At the HSE06 on r²SCAN geometries level, an O atom (neighbours Ga at 1.83 Å (which has 3 O), In at 2.17 Å (6 O), In at 2.21 Å (5 O), In at 2.21 Å (6 O); 2.88 Å from the defect) at an O vacancy (charge +1; the missing O was bonded to 1 In, 1 Ga and 1 Zn; nearest metals Zn at 1.7 Å, Ga at 2.1 Å, In at 2.5 Å, Ga at 3.2 Å and Ga at 3.5 Å) in InGaZnO4 (amorphous, quench rate = 270 K/ps) (remark: not checked against measurements; a learned potential made the glass; this form is never the stable one in HSE06) shows a ¹⁷O isotropic hyperfine coupling constant of -50.9 MHz, a principal value of A(¹⁷O) with the smallest magnitude of -38.5 MHz, an intermediate-magnitude ¹⁷O A-tensor principal component of -38.6 MHz and a ¹⁷O HFC tensor principal value of greatest magnitude of -75.5 MHz.